First-principles data

- Sc3Ga3Si (Imm2): r2SCAN meta-GGA net moment 0.08 μB per atom